First-principles data

| Compound | Space group | Functional | Calculated band gap [eV] |
|---|---|---|---|
| orthorhombic Sc3Lu2N5 | No. 71 | PBE | 0.00 |
| cubic BiTl2Na | No. 225 | HSE06 | 0.00 |